First-principles data

Tl2FeVF6 (space group Immm) by r2SCAN+U → ρ 7.12 g/cm^3, E_hull (compound itself excluded from the hull) 13 meV per atom
MnCu2Zn (space group P4/mmm) by r2SCAN meta-GGA → E_form -0.07 eV atom⁻¹
ideal β-cristobalite silicon(IV) oxide by r2SCAN meta-GGA → ρ 1.97 g/cm^3, E_hull (compound itself excluded from the hull) 25 meV per atom, atomization energy per atom 6.45 eV atom⁻¹ [observed: density = 2.21 g/cm³ (β-cristobalite (high cristobalite), high-temperature phase, temperature not clearly stated); SiO2 (phase not stated): cohesive energy = 6.43 eV per atom (heats of formation)]
Ca2Ni3S2 (space group R-3m) by r2SCAN meta-GGA → V/N 19.0 Å³ per atom
VReCl6 (space group Pnnm) by r2SCAN+U → V/N 27.4 Å³ per atom
V3O5 (space group Cmc21) by r2SCAN+U → ρ 4.30 g/cm^3, E_hull (compound itself excluded from the hull) 17 meV per atom [observed: V3O5 (P2/c): density = 4.73 g/cm³]
Gd3CNF2 (space group P-3m1) by r2SCAN+rVV10 → ρ 8.11 g/cm^3, E_hull (compound itself excluded from the hull) 68 meV per atom, atomization energy per atom 6.22 eV atom⁻¹
MgCrP (space group Pnma) by r2SCAN meta-GGA → magnetic moment 0.00 μB per atom
CsRbO (space group P2/m) by AFQMC on cohesion (against r2SCAN) → AFQMC correction to the cohesive energy 0.01 eV atom⁻¹
iron(III) oxyhydroxide (FeO2H) (space group Pnnm) by r2SCAN meta-GGA → magnetic moment 0.00 μB per atom
InAl3Te6 (space group P1) by HSE06 hybrid DFT → calculated bandgap energy 1.79 eV
ScZrCo2 (space group Fm-3m), double counting: fixed, kelvin: 600 by PBEsol+DMFT at 600 K with a fixed double counting, paramagnetic → DMFT gap in the paramagnetic phase 0.0 eV, mass enhancement m*/m from DFT+DMFT 1.7, DMFT-calculated electronic heat capacity coefficient per f.u. 17.0 mJ/(mol K²), largest PM-state long-lived site magnetic moment along one axis calculated with DMFT 0.4 μ_B, largest DMFT instantaneous on-site magnetic moment (z component) 1.47 μ_B
Mn4F11 (space group P-1) by r2SCAN+U → E_form -2.79 eV atom⁻¹
BaReF6 (space group R-3) by r2SCAN meta-GGA → E_form -3.12 eV atom⁻¹
InGaCm2O6 (space group P21/c) by r2SCAN meta-GGA → E_form -2.74 eV atom⁻¹
BaMgZnSb2 (space group I-4m2) by r2SCAN meta-GGA → magnetic moment 0.00 μB per atom